Crystal; Space group; Case; Theory; Remark; Result
amorphous Al2O3 with 7.2 OH per nm²; -; Zr atom (bonded to 4 Cl, and to 3 O of the surface) of intact adsorbed ZrCl4, coverage 0.90 per nm²; PBEsol ΔSCF on r2SCAN+rVV10 geometries; "not checked against measurements; one small patch, and a learned potential made the glass; the surface is metastable, as it has a lower form; a bond of the surface opens; less sure for a transition metal in a compound"; Zr 3d5/2 BE shift from Zr with 4 bonded Cl neighbors in ZrCl4 vapor -1.96 eV
Si(111), with one H on each top Si atom; -; etch step (*Si)GeBr3 + H(g) → *Si• + GeHBr3(g) (H• breaking the last Ge-Si back bond, from the Ge side), 1.15 nm² cell; HSE06-D3(BJ)//r2SCAN+rVV10 with a ωB97M-V cluster correction; not checked against measurements; "E_ads of the reactant prior to reaction (more negative = stronger binding) 0.05 eV; reaction energy from the separated reactants to the separated products -0.29 eV"
Cl-passivated Ge(001)-(2×1); -; "reaction GeH4(g) + Cl* → H* + GeH3Cl(g) (exchange with a surface group; the two bonds swap partners) at a surface Ge atom, A = 2.56 nm² per surface cell"; transition-state theory on ωB97M-V//r2SCAN+rVV10 with a CCSD(T) cluster correction; not checked against measurements; "log10 of the reaction rate per free site in s⁻¹ from the gas at 1 Torr and 300 °C -8.1; log10 of the reaction rate per free site in s⁻¹ from the gas at 1 Torr and 400 °C -6.5; log10 of the reaction rate per free site in s⁻¹ from the gas at 1 Torr and 500 °C -5.2"
TiN; Fm-3m, no. 225; fully relaxed (001)[110] shear deformation; r2SCAN; -; "change in volume when sheared to 21% strain 0.4 %; change in volume when sheared to 24.5% strain 0.8 %; change in volume when sheared to 28% strain 1.5 %; change in volume when sheared to 31.5% strain 2.5 %"
amorphous In-Ga-Zn oxide (In:Ga:Zn = 2:1:2); -; "H atom (neighbours Ga at 1.53 Å (which has 3 O); nearest O at 2.70 and 2.75 Å; H at 2.08 Å) at an O vacancy holding two H (charge 0; as two H on metals; the missing O was bonded to 3 In and 1 Ga; nearest metals Ga at 1.9 Å, In at 2.3 Å, In at 2.6 Å, In at 2.6 Å and Ga at 3.3 Å)"; LAK on r2SCAN geometries; "such values missed their lab check, which had only other elements; a learned potential made the glass"; "electric quadrupole coupling constant C_Q of the ²H nucleus 0.090 MHz; quadrupolar asymmetry parameter η_Q 0.04"
non-crystalline In–Ga–Zn oxide with [In]:[Ga]:[Zn] = 4:1:1; -; O atom (bonded to 3 In and 1 Ga at 1.95 to 2.31 Å), non-defective cell, melt-quench realization 2; r2SCAN with semicore states; "such values missed their lab check; a learned potential made the glass"; ¹⁷O QCC (C_Q) -1.91 MHz
polar Pca2₁ phase of ZrO2 with 6.25 cat.% Lu and compensating vacancies on 1.56% of O sites; -; (001) film, +2% biaxial strain, Zr30Lu2O63 SQS cell, single domain, axis 1 = long axis, axis 3 ∥ P (fluorite reference); r2SCAN; not checked against measurements; "C44 74 GPa; C55 52 GPa; C66 84 GPa"
zinc-blende GaP; F-43m; S on P's site, charge +1, no free-carrier scattering, 1e20 defects/cm³; r2SCAN + T-matrix and Boltzmann transport; "this method missed its lab check on dopants that give free carriers; the defect's scattering is probably a little low"; "κ_ph at 300 K for a 20 nm phonon-boundary scattering length 7.34 W m⁻¹ K⁻¹; κ_ph at 300 K for a 100 nm phonon-boundary scattering length 18.7 W m⁻¹ K⁻¹; κ_ph at 300 K for a 1000 nm phonon-boundary scattering length 45.8 W m⁻¹ K⁻¹"
B at the Σ3 (112)[1-10] symmetric tilt grain boundary in bcc Mo; -; one solute atom per 0.73 nm²; PBEsol; only its sign in r2SCAN was checked against measurements; Rice-Wang change in cleavage work per impurity atom (negative when embrittling), impurity left in place on cleavage -0.46 eV
β-Si3N4(0001) with 6.0 NH2/nm² and 6.0 NH/nm²; -; "band of the C-O stretch of CO bonded to Mo (the lower in wavenumber of 2 such; 4 modes per cell) at the reacting site after the step Mo(CO)6 → Mo(CO)5* + CO, in-plane cell area of 1.5 nm²"; PBEsol; "such values missed their lab check in r2SCAN+rVV10; the product may have lower forms"; intensity-weighted ⟨ν̃_harm⟩ 1980 cm^-1
intermediate in the aqueous cleavage of the Si-C bond of Si(OH)3-CH3 (a cluster model of a low-k organosilicate) by OH⁻ with N(CH3)4⁺; -; "3 further explicit waters, etchant at 1 mol/L, its parts already together, associative path; at this point: adduct"; B3LYP-D4/C-PCM; -; internuclear distance of the scissile Si–C bond to the leaving group 1.888 Å
non-crystalline In-Zn oxide of metal composition In:Zn = 1:3; -; Zn atom (bonded to 4 O at 1.90 to 2.06 Å), non-defective cell, melt-quench realization 1; HSE06 on r2SCAN geometries; "such values missed their lab check; a learned potential made the glass"; nuclear quadrupole coupling constant C_Q of ⁶⁷Zn 27.0 MHz